First-principles data

crystal, symmetry, functional, result
CdGaTaO5, C2/c, r²SCAN, electron effective mass m* along a direction tilted 4° from the reciprocal axis a* 0.33 mₑ; electron effective mass me* along the b direction 0.43 mₑ; effective electron mass at 4° to the c direction 0.59 mₑ
C10H7N3O5Zn, "Cc, no. 9", r²SCAN+rVV10, elastic stiffness constant C44 11.8 GPa; elastic stiffness constant C55 22.7 GPa; elastic stiffness constant C66 11.1 GPa; elastic stiffness constant C15 7.4 GPa; elastic stiffness constant C25 -3.7 GPa; elastic stiffness constant C35 5.6 GPa
magnetoplumbite-type strontium hexagallate, -, r²SCAN, 4s-projected electron count per Ga site in the occupied bands 0.5; normalized first moment of the occupied Ga 4s projected density of states about the VBM -5.87 eV; 4p-projected electron count per Ga site in the occupied bands 0.7; normalized first moment of the occupied Ga 4p projected density of states about the VBM -3.73 eV; 2p-projected electron count per O site in the occupied bands 5.0; normalized first moment of the occupied O 2p projected density of states about the VBM -2.59 eV
Rb2AgYF6, "P21/c, no. 14", r²SCAN shifted to the HSE06 gap, direct absorption edge (α = 1 μm⁻¹) 6.27 eV; calculated energy difference ΔE (absorption onset minus band gap) 1.19 eV; direct absorption edge (α = 10 μm⁻¹) 8.06 eV; α_direct at λ = 589 nm 0.00 per μm; photovoltaic efficiency limit of a 0.5 μm film from direct optical transitions 0.0 %
VNiPt6, "P4/mmm, no. 123", r²SCAN, magnetization M 0.00 μ_B/atom
Ta5Ru6Pd, "Immm, no. 71", r²SCAN, density of states at the Fermi level 0.48 per eV per atom
Zr5Ir6Zn, "Immm, no. 71", r²SCAN, worst-axis ρ0λ 26.6 ×10⁻¹⁶ Ω m²
Y2CoPtO6, "P21/c, no. 14", HSE06, largest unsigned sphere-projected magnetic moment among cobalt sites 2.58 μ_B